Simulation summary

With r2SCAN+rVV10, we obtain for Cu<sub>5</sub>(BO<sub>3</sub>)Se (Pnma, no. 62) a net spin moment of 0.00 Bohr magnetons per atom.